First-principles data

- amorphous tin indium oxide (Sn0.74In0.26O1.87): r2SCAN with HSE06's shift (remark: a learned potential made the glass) calculated Tauc band gap 2.077 eV, index of refraction (n) for 633 nm light 2.117
- amorphous AlSiOx (Al:Si = 74:26): r2SCAN with HSE06's shift (remark: a learned potential made the glass) calculated Tauc band gap 5.859 eV, index of refraction (n) for 633 nm light 1.617
- amorphous Ge–S (23 at.% Ge and 77 at.% S): r2SCAN with HSE06's shift (remark: a learned potential made the glass; this method failed a lab check: Tauc gap, between like materials) calculated Tauc band gap 2.541 eV
- amorphous HfTiAlOx (Hf:Ti:Al = 67:18:15): r2SCAN with HSE06's shift (remark: a learned potential made the glass) calculated Tauc band gap 4.328 eV, index of refraction (n) for 633 nm light 2.117
- amorphous TaZrOx (Ta:Zr = 68:32): r2SCAN with HSE06's shift (remark: a learned potential made the glass) calculated Tauc band gap 4.803 eV, index of refraction (n) for 633 nm light 2.157
- amorphous B-Zr-Si-Al-O-N (cation ratio B:Zr:Si:Al = 55:21:18:6, N/(N+O) = 0.39): r2SCAN with HSE06's shift (remark: a learned potential made the glass) calculated Tauc band gap 3.814 eV, index of refraction (n) for 633 nm light 1.889
- amorphous InGaWZnOx (In:Ga:W:Zn = 58:19:12:11): r2SCAN with HSE06's shift (remark: a learned potential made the glass) calculated Tauc band gap 3.075 eV, index of refraction (n) for 633 nm light 2.052
- amorphous AlTiMgOx (Al:Ti:Mg = 72:19:9): r2SCAN with HSE06's shift (remark: a learned potential made the glass) calculated Tauc band gap 4.369 eV, index of refraction (n) for 633 nm light 1.841